{"compound": "BaBi₂O₄", "space_group": "Fd3̄m, #227", "method": "TASK", "electron effective mass [m0]": 0.50}
{"compound": "CO2", "space_group": "P6222", "method": "DFT (r2SCAN)", "electron effective mass [m0]": 1.23}